DFT results

transition-state theory on r2SCAN+rVV10 gives the reaction O-H* + Fe(iPr-amd)2 → O-Fe(iPr-amd)* + HiPr-amd (first ligand exchange; iPr-amd = N,N'-diisopropylacetamidinato) on silanol-terminated SiO2(101) in the α-cristobalite structure, α_OH = 4.9 OH/nm² (single silanols only) (1.63 nm² cell) (remark: this method missed its lab check on barriers; the products lie above the transition state) a log10 of the rate constant of crossing the barrier in s⁻¹ (from the adsorbed state, 100 °C) of 10.0, a log10 of the rate constant of crossing the barrier in s⁻¹ (from the adsorbed state, 200 °C) of 10.6, a log10 of the rate constant of crossing the barrier in s⁻¹ (from the adsorbed state, 300 °C) of 10.9 and a log10 of the rate constant of crossing the barrier in s⁻¹ (from the adsorbed state, 400 °C) of 11.1.